With r2SCAN+rVV10, we obtain for one Ni atom on free-standing monolayer 1H-MoTe2 with one Mo vacancy (where it lands) (remark: the spin state depends on the k-mesh) a m_Hirshfeld(Ni) of 0.02 μ_B and a total magnetisation of 0 μ_B.